{"compound": "Ti3CN2", "space_group": "Immm", "method": "PET-OMAD-S (machine-learned potential)", "volume [Å³/atom]": 9.5}